First-principles data

YHf2Cu6 intermetallic (space group #191); r2SCAN; zz component of the Y electric-field-gradient tensor in its principal axis system: 9.68 ×10²¹ V/m²; asymmetry parameter of the electric field gradient at Y: 0.00; zz component of the Hf electric-field-gradient tensor in its principal axis system: -2.93 ×10²¹ V/m²; asymmetry parameter of the electric field gradient at Hf: 0.00; Hf quadrupolar coupling constant C_Q (absolute value): 239 MHz; maximum hafnium nuclear quadrupole resonance (NQR) frequency: 51.2 MHz
SrCuBiAs (strontium copper bismuth arsenide) (space group #129); r2SCAN+rVV10; zz component of the Sr electric-field-gradient tensor in its principal axis system: 0.63 ×10²¹ V/m²; asymmetry parameter of the electric field gradient at Sr: 0.00; Sr quadrupolar coupling constant C_Q (absolute value): 4.67 MHz; maximum strontium nuclear quadrupole resonance (NQR) frequency: 0.779 MHz; zz component of the Cu electric-field-gradient tensor in its principal axis system: -0.20 ×10²¹ V/m²; asymmetry parameter of the electric field gradient at Cu: 0.00